First-principles data

the gas-phase dissociative electron attachment e⁻ + SiCl2(OiPr) → SiCl2 + OiPr⁻ | CCSD(T)//ωB97X-D3(BJ) (remark: not checked against measurements) | thermodynamic energy threshold E_thr at 0 K 1.34 eV
InCp adsorbed on amorphous InGaZnO4 with 6.9 OH per nm², non-dissociative adsorption, θ = 0.86 nm⁻² | r2SCAN+rVV10 (remark: not checked against measurements; partly dissociated, with a bond stretched by over 18%; one small patch, and a learned potential made the glass; the surface is metastable, as it has a lower form) | energy of adsorption, negative when adsorption is favorable -1.03 eV